Calculated properties

optB88-vdW//rev-vdW-DF2 gives CH$_3$CH(CH$_3$)N* on Al-terminated NiAl(100) (remark: the same calculation in rev-vdW-DF2 missed its lab check) a formation energy (against CH4(g), NH3(g) and H2(g)) of 0.74 eV. optB88-vdW//rev-vdW-DF2 gives SiH$_2$I/Si-terminated TaSi$_2$(10$\bar{1}$2) with an Cl precoverage of 9.2 nm⁻² (periodic surface cell of 1.53 square nanometres) (remark: the same calculation in rev-vdW-DF2 missed its lab check on clean surfaces; the surface itself rearranges; the layer rearranges into a higher form than its reference, and a lower one may exist; the layer has a lower arrangement that the search missed; may include a further rebuilding of the surface; the layer is metastable) a formation energy (against SiH4(g), HI(g) and H2(g)) of -0.54 eV and a change in adsorption energy from the clean surface (positive if weaker) of 1.20 eV. r2SCAN+rVV10//rev-vdW-DF2 gives CHCHCHCHCHCCHCH on the Al/Cu-terminated η2-CuAl(001) surface, with a the longest and b the shortest cell axis (remark: the same calculation in rev-vdW-DF2 missed its lab check) a formation energy (against CH4(g) and H2(g)) of 10.51 eV. r2SCAN+rVV10//rev-vdW-DF2 predicts that Al(acac)(CH3) adsorbed on Al-terminated Ni2Al3(10-11) (acac: acetylacetonate) (remark: the same calculation in rev-vdW-DF2 missed its lab check) has a formation energy (against Al(s), CH4(g), H2O(g) and H2(g)) of 2.36 eV. r2SCAN+rVV10//rev-vdW-DF2 gives the CH$_3$CH adsorbate on the Hf/N-terminated HfN(100) facet (remark: the same calculation in rev-vdW-DF2 missed its lab check) a formation energy (against CH4(g) and H2(g)) of 1.72 eV. HISS predicts that a V_Si defect near SiO$_2$-covered Si(001) (model 3) (Si side of interface 1, depth 2.1 Å, site with 4 Si neighbors, E$_F$ = E$_{VBM}$ of Si, Si reference) (remark: one site in one model; the defect moves or rebonds away from this site; includes a wider rearrangement of the stack; its rebonding leaves an atom further out short of a bond; not checked against measurements) has a formation energy (charge +2) of 1.53 eV, a formation energy (charge +1) of 1.51 eV, a formation energy (charge 0) of 2.28 eV and a formation energy (charge -1) of 3.17 eV. r2SCAN+rVV10//rev-vdW-DF2 predicts that Al(C$_2$H$_5$)(CH$_3$) on the Al-terminated (110) surface of D0₂₃ ZrAl$_3$ (remark: the same calculation in rev-vdW-DF2 missed its lab check; some starts fell apart, so it may be short-lived) has a formation energy (against Al(s), CH4(g) and H2(g)) of 1.48 eV. HISS predicts that an O vacancy near the interface of GeO2 on Ge(111) (0.6 Å into the amorphous GeO2 from interface 1, at a site bonded to 2 Ge, Fermi level at the VBM of Ge, against O2 molecules) (remark: one site in one model; not checked against measurements) has a formation energy (charge +1) of 4.23 eV, a formation energy (charge 0) of 3.03 eV, a formation energy (charge -1) of 4.39 eV and a formation energy (charge -2) of 5.81 eV.